Calculated properties

compound & space group & functional & result \\
\hline
tetragonal RuRh$_2$Ag & P4/mmm, No. 123 & HSE06 & calculated band gap E$_g$ 0.0 eV \\
tetragonal KCaAs & P4/nmm, No. 129 & PBEsol & static ε$_r$ 16 \\